Calculated properties

With DFT-PBE, we obtain for the neutral point defect V_Rb in FN2RbW [No. 123] (simulation box of 30 atoms) a mean outward shift of the defect site's first shell of neighbours of -0.011 Å and a largest shift of a host atom of 0.069 Å.

With DFT-PBE, we obtain for the neutral point defect V_Li in ilmenite-type lithium metatantalate [No. 148] (simulation box of 40 atoms) a mean outward shift of the defect site's first shell of neighbours of 0.090 Å and a largest shift of a host atom of 0.199 Å.